Q: What does DFT-r2SCAN give for La2Cu3AgGe4 in P-4m2?
A: The mean Bader basin volume V_Bader of La is 21.8 Å3, the mean Bader basin volume V_Bader of Cu is 15.1 Å3, the mean Bader basin volume V_Bader of Ag is 19.4 Å3 and the mean Bader basin volume V_Bader of Ge is 20.0 Å3.

Q: What does r2SCAN+rVV10 give for trigonal C6H15N3OP2 in P-3, no. 147?
A: The O 2p electron count per atom (filled states) is 5.0, the occupied O 2p band center relative to the valence band maximum is -3.33 eV, the N 2p electron count per atom (filled states) is 3.6 and the occupied N 2p band center relative to the valence band maximum is -4.16 eV.

Q: What does DFT-r2SCAN give for hexagonal LaCo3Ni2 in P6/mmm, no. 191?
A: The 400–700 nm absorption cross section per volume of a sphere in water in the small-particle limit is 15 μm²/μm³ and the 700–1350 nm absorption cross section per volume of a sphere in water in the small-particle limit is 4.7 μm²/μm³.

Q: What does DFT-HSE06 give for monoclinic Na3Cd2TcO6 in C2/m, no. 12?
A: The computed E_g^dir is 1.71 eV.

Task: estimate the DFT-r2SCAN result for rhombohedral Na6Sr3P4S16 in R3m, no. 160.
Answer: P–S nearest-neighbor distance 2.05 Å, Na–S nearest-neighbor distance 2.77 Å and Sr–S nearest-neighbor distance 2.92 Å

Q: What does DFT-HSE06 give for Ca3Ta4O12F2 in R-3m?
A: The computed bandgap energy is 5.1 eV.

Q: What does DFT-r2SCAN give for rhombohedral ScTi2Cu6 in R-3m, no. 166?
A: The Sc 3d electron count per atom (filled states) is 2.1, the centre of gravity of the occupied Sc 3d states with respect to the Fermi energy is -2.12 eV, the Ti 3d electron count per atom (filled states) is 3.0, the centre of gravity of the occupied Ti 3d states with respect to the Fermi energy is -1.64 eV, the Cu 3d electron count per atom (filled states) is 9.7 and the centre of gravity of the occupied Cu 3d states with respect to the Fermi energy is -3.21 eV.

Task: estimate the DFT-r2SCAN result for the 121Sb Mössbauer spectrum of CuSb2 in Pnnm.
Answer: isomer shift (IS) at the Sb site relative to InSb -2.13 mm/s, quadrupole coupling eQV_zz at the Sb site -3.24 mm/s, zz component of the Sb electric-field-gradient tensor in its principal axis system 7.39 ×10²¹ V/m² and asymmetry parameter η of the Sb EFG tensor 0.59

Task: estimate the DFT-r2SCAN result for CrNiIr6 in P4/mmm.
Answer: Curie transition temperature 716 K, molecular-field ordering temperature 903 K, T_CW 903 K and magnon energy bandwidth 372 meV

Task: estimate the DFT-r2SCAN result for monoclinic Nb2Mo8Mn in C2/m, no. 12.
Answer: minimum Mo–Mo interatomic distance 2.67 Å, Mo–Mn nearest-neighbor distance 2.71 Å and Nb–Mo nearest-neighbor distance 2.74 Å

Q: What does DFT-r2SCAN give for tetragonal Sc3HfCu2 in P4mm, no. 99?
A: The hyperbolic bandwidth is 0.00 eV and the average interband ε₂ between 800 and 2500 nm is 36.

Q: What does DFT-r2SCAN give for monoclinic Ba3Pd20O40 in Cm, no. 8?
A: The average Bader charge of Ba is 1.70 e, the average Bader charge of Pd is 1.45 e and the average Bader charge of O is -0.85 e.

Q: What does DFT-r2SCAN give for VCr5Mn6 in Cmmm?
A: The Drude plasma frequency is 4.61 eV, the Fermi-surface rms average of v_F is 4.71 ×10⁵ m/s, the λ × ρ_0 is 11.9 ×10⁻¹⁶ Ω m², the min. plasma freq. is 4.49 eV, the highest plasma frequency ω_p in any direction is 4.80 eV and the resistivity scaling figure of merit ρλ for the best axis is 10.6 ×10⁻¹⁶ Ω m².

Task: estimate the DFT-r2SCAN result for monoclinic NbWMo3 in C2/m, no. 12.
Answer: elastic stiffness C11 458 GPa, elastic stiffness C12 158 GPa, elastic stiffness C13 165 GPa, elastic stiffness C22 466 GPa, elastic stiffness C23 159 GPa and elastic stiffness C33 457 GPa

Task: estimate the r2SCAN+rVV10 result for monoclinic AgTa4S8 in Pm, no. 6.
Answer: zz component of the Ag electric-field-gradient tensor in its principal axis system -11.0 ×10²¹ V/m² and asymmetry parameter η of the Ag EFG tensor 0.17

Q: What does r2SCAN+rVV10 give for orthorhombic RbAuThTe3 in Cmcm, no. 63?
A: The computed E_g^dir is 1.32 eV and the computed fundamental gap including spin–orbit effects is 1.21 eV.